gas-phase reaction ZrEt(NMe2)3 → Zr(NMe2)3 + Et by ωB97M-V//PBE0-D3(BJ) (remark: not checked against measurements) -> bond strength as the dissociation enthalpy at T = 298 K 288.3 kJ mol⁻¹, Gibbs free energy of reaction at 298 K and 1 bar 235 kJ mol⁻¹, Gibbs free energy of reaction at 500 K and 1 bar 198 kJ mol⁻¹, Gibbs free energy of reaction at 700 K and 1 bar 161 kJ mol⁻¹
gas-phase reaction SiMe3(NH2) → SiMe2(NH2) + Me by r2SCAN-D4//PBE0-D3(BJ) -> bond strength as the dissociation enthalpy at T = 298 K 350.6 kJ mol⁻¹
gas-phase reaction ZrCl3(OiPr) → ZrCl2(OiPr) + Cl by ωB97M-V//PBE0-D3(BJ) (remark: not checked against measurements) -> bond strength as the dissociation enthalpy at T = 298 K 486.3 kJ mol⁻¹, Gibbs free energy of reaction at 298 K and 1 bar 445 kJ mol⁻¹, Gibbs free energy of reaction at 500 K and 1 bar 416 kJ mol⁻¹, Gibbs free energy of reaction at 700 K and 1 bar 387 kJ mol⁻¹
gas-phase reaction BaCp2 → BaCp + Cp by ωB97M(2)//PBE0-D3(BJ) (remark: not checked against measurements) -> bond strength as the dissociation enthalpy at T = 298 K 375.0 kJ mol⁻¹
the gas-phase reaction Si(nPr)F3 → SiF3 + nPr by ωB97M(2)//PBE0-D3(BJ) -> bond strength as the dissociation enthalpy at T = 298 K 414.7 kJ mol⁻¹
the gas-phase reaction InBr3(OH2) → InBr3 + H2O by CCSD(T)//PBE0-D3(BJ) -> bond strength as the dissociation enthalpy at T = 298 K 70.0 kJ mol⁻¹
gas-phase reaction BiCl2(NMe2) → BiCl2 + NMe2 by CCSD(T)//PBE0-D3(BJ) (remark: not checked against measurements) -> bond strength as the dissociation enthalpy at T = 298 K 195.4 kJ mol⁻¹
gas-phase reaction ScCp2(NiPr2) → ScCp2 + NiPr2 by r2SCAN-D4//PBE0-D3(BJ) (remark: not checked against measurements) -> bond strength as the dissociation enthalpy at T = 298 K 280.9 kJ mol⁻¹
gas-phase reaction Ge(acac)2 → Ge(acac) + acac, acac: acetylacetonato by PBE0-D3(BJ) (remark: not checked against measurements) -> bond strength as the dissociation enthalpy at T = 298 K 330.3 kJ mol⁻¹, ΔS_rxn at 298 K and 1 bar 199 J/(mol K)
gas-phase reaction RuF → Ru + F by CCSD(T)//PBE0-D3(BJ) (remark: not checked against measurements; spin-orbit coupling is treated only roughly) -> bond strength as the dissociation enthalpy at T = 298 K 394.9 kJ mol⁻¹
gas-phase reaction SnCl2(NMe3) → SnCl2 + NMe3 by r2SCAN-D4//PBE0-D3(BJ) (remark: not checked against measurements) -> bond strength as the dissociation enthalpy at T = 298 K 110.7 kJ mol⁻¹
the gas-phase reaction ZnCl2(OMe2) → ZnCl2 + Me2O by CCSD(T)//PBE0-D3(BJ) (remark: not checked against measurements) -> bond strength as the dissociation enthalpy at T = 298 K 78.0 kJ mol⁻¹